First-principles data

According to PBEsol, hexagonal Pt2RuPa3P3 in P-6m2 has a magnetization M of 0.00 μB per atom.
According to r2SCAN, orthorhombic scandium niobate in Pnc2 has a magnetization M of 0.00 μB per atom.
At the PBE level, monoclinic VMnNa2F6 in P2_1/c shows a magnetization M of 0.20 μB per atom.
At the PBE0 level, zircon-type LuPO4 in I41/amd shows a magnetization M of 0.00 μB per atom.
According to r2SCAN, hexagonal FeYb2P2 in P6_3/mmc has a magnetization M of 0.00 μB per atom.
According to r2SCAN, tetragonal Al5Co2Nb in I4/mmm has a magnetization M of 0.00 μB per atom.
According to PBE, hexagonal AlMo3Pa2 in P6_3/mmc has a magnetization M of 0.00 μB per atom.
At the PBE level, tetragonal Re2LaP2 in I4/mmm shows a magnetization M of 0.00 μB per atom.
According to rev-vdW-DF2, tetragonal Ta2Se in P4/nmm has a magnetization M of 0.00 μB per atom.
According to rev-vdW-DF2, tetragonal potassium perchlorate in I4_1/a has a magnetization M of 0.00 μB per atom.
According to r2SCAN, orthorhombic AlNpB4 in Pbam (remark: the magnetic order is undecided) has a magnetization M of 0.00 μB per atom.
According to PBE, tetragonal Al2Ho3 in P4_2/mnm (remark: 4f moments left out) has a magnetization M of 0.00 μB per atom.
At the PBE level, ScPt2Al in Cmcm shows a magnetization M of 0.00 μB per atom.
At the r2SCAN level, trigonal KNbC3N3 in P-3m1 shows a magnetization M of 0.00 μB per atom.
At the r2SCAN level, zircon-type samarium arsenate (remark: 4f moments left out) shows a magnetization M of 0.00 μB per atom.
At the r²SCAN+U level, BaSrBiFeO6 in F-43m shows a magnetization M of 0.00 μB per atom.